formula & space group & theory & bulk modulus K [GPa] \\
\hline
Cd3HgSeTe3 & P3m1 & PBEsol & 43 \\
As2 Hf1 Sn2 Zr1 & I-4m2, No. 119 & SevenNet-l3i5 (machine-learned potential) & 111 \\
Nb2 Pt3 & Immm, No. 71 & PET-MAD-S 1.6 (machine-learned potential) & 208 \\
As1 Hg2 Na2 P1 & P-4m2, No. 115 & PET-OMAD-S (machine-learned potential) & 44 \\